Computed values

formula	space group	system	measured	method	remark	result
ordered Ba0.25Ca0.75O	Pm-3m	-	-	GGA-PBEsol	-	formation energy -2.8 eV per atom
MoS8TiW2	Pmm2	As-for-S substitution (next to 2 Mo and 1 W), substitution level 1/32	-	HSE06+D3(BJ)	doubtful: it includes the strain energy of another functional's geometry	substitution energy 2.3 eV
Ru6ZnSi5	C2/m	neutral Zn-on-Ru antisite (next to 6 Ru, 6 Si and 2 Zn), 24-atom cell	-	HSEsol	-	density of states within about 0.4 eV of the Fermi level 0.188 states/eV per atom
CuMg3Si2Y3	P-62m	-	-	r²SCAN	-	volume 21 Å³ per atom
MoSnTi	I4/mmm	(110) surface, 8.9 Å slab	-	HSE	-	calculated band gap 0.0 eV
potassium tribromide (KBr3)	P-1	-	-	WC	-	calculated band gap 1.5 eV
O4RhTa	P2/c	Mn-for-Rh substitution, substitution level 1/4	-	OFR2	-	calculated gap between filled and empty levels 0.074 eV
2H-ScCuO2	P63/mmc	Si substituting for O, 1 in 16	undoped ScCuO2 (phase not stated): optical gap 3.3 eV	HSEsol	-	calculated widest gap near the Fermi level 1.448 eV; calculated gap between filled and empty levels 0.449 eV